When an O atom (bonded to 1 In, 1 Ga and 2 Zn; 2.98 Å from the defect) at an O vacancy holding one H (charge -1; as H on metal; the missing O was bonded to 2 In and 1 Zn; nearest metals In at 1.4 Å, In at 2.4 Å, Zn at 2.6 Å, Ga at 3.1 Å and In at 3.7 Å) in amorphous InGaZnO4 of low density (4.75 g/cm³) is calculated with r2SCAN (remark: not checked against measurements; a learned potential made the glass; metals trap two of the electrons, and in HSE06 such forms are almost never as stable as charge +1; without the cell's charged background, about 0.2 eV higher per unit of positive charge; with the core hole its sign may differ), the O 1s binding energy shift without final-state effects, relative to the O average in the defect-free film is 0.25 eV and the initial-state ΔBE(O 1s) vs. the same atom without the defect is -0.44 eV.